Computed values

rev-vdW-DF2 predicts that an ordered monolayer of the carboxylic acid C13H26O2 (R-COOH → RCOO* + ½ H2, R = dodecyl) on bare (111)-oriented silver surface (5.56 molecules per nm², 2 per cell) has a tail gauche bond count of 0 per cell, a mean number of adsorbate–substrate bonds of 2.5 per molecule and a mean molecule–substrate oxygen–silver bond distance of 2.32 Å.

rev-vdW-DF2 gives an ordered monolayer of the sulfonic acid C18H38O3S (R-SO3H → RSO3* + ½ H2, R = octadecyl) on bare (110)-oriented molybdenum surface (3.58 molecules per nm², 1 per cell) a tail gauche bond count of 0 per cell, a mean number of adsorbate–substrate bonds of 3 per molecule and a mean molecule–substrate oxygen–molybdenum bond distance of 2.26 Å.

rev-vdW-DF2 gives an ordered monolayer of the carboxylic acid C12H22O2 (R-COOH → RCOO* + H*, R = undec-10-enyl, H* on a surface anion) on bare α-Al2O3(0001) (2.56 molecules per nm², 1 per cell) a tail gauche bond count of 0 per cell, a mean number of adsorbate–substrate bonds of 2 per molecule and a mean molecule–substrate oxygen–aluminum bond distance of 1.89 Å.

rev-vdW-DF2 gives an ordered monolayer of the alkyne C20H38 (R-C≡CH → RCC* + ½ H2, R = octadecyl) on bare (110)-oriented tungsten surface (4.04 molecules per nm², 2 per cell) a tail gauche bond count of 0 per cell, a mean number of adsorbate–substrate bonds of 6 per molecule and a mean molecule–substrate carbon–tungsten bond distance of 2.21 Å.

rev-vdW-DF2 gives an ordered monolayer of the thiol C4H10S (R-SH → RS* + H*, R = butyl, H* on a surface anion) on pristine m-HfO2(001) (2.53 molecules per nm², 2 per cell) a tail gauche bond count of 0 per cell, a mean number of adsorbate–substrate bonds of 2 per molecule and a mean molecule–substrate sulfur–hafnium bond distance of 2.72 Å.

rev-vdW-DF2 predicts that an ordered monolayer of the phosphonic acid C11H25O4P (R-PO(OH)2 → RPO3H* + H*, R = 11-hydroxyundecyl, H* on a surface anion) on TiO2(101) (anatase, clean surface) (5.17 molecules per nm², 2 per cell) (remark: protons moved, so the layer isn't quite the equation's product) has a tail gauche bond count of 0 per cell, a mean number of adsorbate–substrate bonds of 1 per molecule and a mean molecule–substrate oxygen–titanium bond distance of 2.06 Å.

rev-vdW-DF2 gives an ordered monolayer of the thiol C18H38S (R-SH → RS* + ½ H2, R = octadecyl) on bare (111)-oriented copper surface (4.55 molecules per nm², 1 per cell) (remark: without the metal adatoms that real thiolates bind) a tail gauche bond count of 0 per cell, a mean number of adsorbate–substrate bonds of 2 per molecule and a mean molecule–substrate sulfur–copper bond distance of 2.29 Å.

rev-vdW-DF2 predicts that an ordered monolayer of the alcohol C8H18O (R-OH → RO* + H*, R = octyl, H* on a surface anion) on bare Cu2O(111) (3.23 molecules per nm², 1 per cell) (remark: a non-stoichiometric surface may be more stable; protons moved, so the layer isn't quite the equation's product; includes a rearrangement of the surface) has a tail gauche bond count of 0 per cell, a mean number of adsorbate–substrate bonds of 1 per molecule and a molecule–substrate bond length d(O–Cu) of 1.95 Å.